DFT results

amorphous indium gallium zinc oxide with an atomic ratio of In:Ga:Zn = 1:3:6, O atom (bonded to 1 In, 1 Ga and 2 Zn; 3.09 Å from the defect) at an O vacancy (charge 0; the missing O was bonded to 1 Ga and 3 Zn; nearest metals Zn at 1.5 Å, Zn at 1.6 Å, Zn at 1.9 Å, Ga at 2.6 Å and Zn at 3.1 Å)
functional: r²SCAN
remark: not checked against measurements; a learned potential made the glass; includes a lasting rearrangement of the glass; with the core hole its sign may differ
ΔEB(O 1s, initial state) with respect to the pristine-film O average: 0.06 eV
defect-induced initial-state shift in the O 1s binding energy of the same atom: 0.22 eV

the C11b MoSi2(110) / 4 atomic planes of hcp Ru(0001) / C11b MoSi2(110) junction, listed from the bottom up, matched at 1:3:1 surface cells, strained by up to 2.4%, close-packed rows parallel
functional: r²SCAN
remark: an idealized interface
areal net Bader charge density of the lower MoSi2 slab: 3.7 e/nm²
electrons lost per unit area by the Ru (Bader analysis, negative if gained): -7.3 e/nm²
net Bader charge per area σ_Bader of the upper MoSi2: 3.6 e/nm²

RhCl(CO)2 + SiH(CH3)3 → RhH(CO)2 + SiCl(CH3)3 ligand-exchange transition state in the gas phase, singlet channel, step 2 out of 2
functional: ωB97X-D3(BJ)
Si-Cl bond distance (bond that forms during the reaction): 2.28 angstrom
MBO of the Si–Cl bond that forms in the reaction: 0.66

cleavage of the Si–O bond by HF in water for the Si(OSiH3)2F-OSiH3 cluster model of SiO2, 3 additional explicit water molecules, 1 M etchant, associative mechanism
functional: PBE0-D3(BJ)/SMD//B3LYP-D4
remark: this method missed its lab check
effective activation Gibbs energy at 25 °C (maximum rise above the lowest preceding minimum, reactants included): 51.1 kJ mol⁻¹
log₁₀(k_TST/s⁻¹) per bond (25 °C, [etchant] = 1 M): 3.8

amorphous-phase Ga2O3, Ga atom (bonded to 4 O; 3.61 Å from the defect) at an O vacancy holding one H (charge -1; as H on metal; the missing O was bonded to 3 Ga; nearest metals Ga at 1.8 Å, Ga at 1.9 Å, Ga at 2.4 Å, Ga at 3.3 Å and Ga at 3.6 Å)
functional: HSE06 on r2SCAN geometries
remark: such values missed their lab check; a learned potential made the glass; metals trap two of the electrons, and in HSE06 such forms are almost never as stable as charge +1
C_Q(⁷¹Ga): -22.3 MHz

amorphous indium gallium zinc oxide with an atomic ratio of In:Ga:Zn = 4:2:3, O atom (bonded to 1 In, 1 Ga and 1 Zn; 3.92 Å from the defect) at interstitial H (charge -1; as a hydroxyl; nearest metals Zn at 2.3 Å, Zn at 2.3 Å, Zn at 2.5 Å, In at 2.7 Å and In at 3.1 Å)
functional: HSE06 on r2SCAN geometries
remark: such values missed their lab check; a learned potential made the glass; it may ionize in a larger cell; metals trap two of the electrons, and in HSE06 such forms are almost never as stable as charge +1
nuclear quadrupole coupling constant C_Q of ¹⁷O: 4.55 MHz

bare Mo(110), reaction Hf(NMe2)4 → Hf(NMe2)3* + NMe2* (Hf(NMe2)4 = tetrakis(dimethylamido)hafnium) at a full inhibitor layer of pyridine (bound by pyridine → C5H4N* + ½ H2; 4.6 per nm²), 1.54 nm² cell
functional: rev-vdW-DF2//r2SCAN+rVV10
remark: not checked against measurements
reaction energy from the separated reactants to the adsorbed products: 1.22 eV

subsurface nitrogen occupying an interstitial position in Si-terminated C54-type TiSi2(111), axes a < b < c, the most weakly bound atom of an adsorbed layer of 4.4 N atoms/nm² (3 per cell), with the others left on the surface, most stable site 2.15 to 4.3 Å deep
functional: rev-vdW-DF2
remark: the clean surface is partly reconstructed
h_N above the clean-surface top atomic plane: -3.27 angstrom
nearest N–Si separation: 1.82 angstrom
nearest N–Ti separation: 1.97 angstrom
minimum separation between this N and the remaining N adatoms: 3.96 angstrom
AIM atomic charge q_N: -2.13 e

wurtzite-type GaN containing Zr at 12.5% of cation sites and charge-balancing cation vacancies at 4.17% of cation sites, fully relaxed, single Ga40Zr6N48 SQS, single domain
functional: r²SCAN
remark: the same calculation in r2SCAN+rVV10 missed its lab check
piezoelectric charge constant d33: 6.7 pm/V
piezoelectric charge constant d31: -2.4 pm/V
piezoelectric charge constant d15: -2.9 pm/V
d33,f (clamped film, along c): 5.00 pm/V

amorphous indium gallium zinc oxide with an atomic ratio of In:Ga:Zn = 4:1:1, O atom (bonded to 2 In and 1 Ga; to 3 In and 1 Ga without the defect; 3.09 Å from the defect) at an O vacancy (charge +2; the missing O was bonded to 3 In and 1 Zn; nearest metals In at 2.4 Å, In at 2.6 Å, Zn at 2.6 Å, In at 2.7 Å and In at 3.3 Å)
functional: r²SCAN
remark: such values missed their lab check; a learned potential made the glass; the sign means little, as η is near 1
nuclear quadrupole coupling constant C_Q of ¹⁷O: -2.82 MHz
asymmetry parameter η of the electric field gradient tensor: 0.93

adsorbed Mo(C6H6)2 on a-Si2N2O with coverages of 1.7 nm⁻² NH2, 3.4 nm⁻² OH and 3.4 nm⁻² NH, adsorbed without dissociation, 0.85/nm²
functional: r2SCAN+rVV10
remark: one small patch, and a learned potential made the glass; the surface is metastable, as it has a lower form
closest nonbonded contact between adsorbate Mo and surface H: 3.12 angstrom
largest Δr(Mo–C) upon adsorption: 0.029 angstrom

polar orthorhombic HfO2 (space group No. 29), (Si_Hf + H_i) complex, charge -1, C1 symmetry, local vibrational mode: the 5th highest of 6, mainly a stretch of O-Si
functional: r²SCAN
modal KE fraction (O neighbour, 1.66 Å from defect Si): 0.57
fractional contribution of the defect's silicon atom to the kinetic energy of the mode: 0.25
modal KE fraction (O neighbour, 1.67 Å from defect Si): 0.09

dissociation of gaseous CrO(OH) into CrO and OH
functional: B2GP-PLYP-D3(BJ)//ωB97X-D3(BJ)
remark: not checked against measurements; spin-contaminated
ΔE_diss(0 K): 5.01 eV

the reaction SiFI2* → SiI2* + F* on Si-terminated TaSi2(10-12)
functional: optB88-vdW//rev-vdW-DF2
remark: not checked against measurements
reaction energy relative to isolated adsorbed species, without coadsorbate interactions: 0.29 eV

gaseous BCl(NMe2)2, name: chlorobis(dimethylamino)borane
functional: ωB97X-D3(BJ)
B Hirshfeld charge: 0.18 e
Cl Hirshfeld charge: -0.13 e
q_Hirshfeld per NMe2 ligand: -0.03 e

B-doped monoclinic HfO2 (P21/c) with B on 6.25% of cation sites and charge-compensating vacancies on 1.56% of O sites, unstressed, disorder represented by a single Hf30B2O63 quasirandom cell
functional: r2SCAN+rVV10
remark: not checked against measurements
smallest pseudocubic lattice constant: 5.100 angstrom
middle pseudocubic lattice parameter: 5.133 angstrom
longest pseudocubic lattice parameter: 5.302 angstrom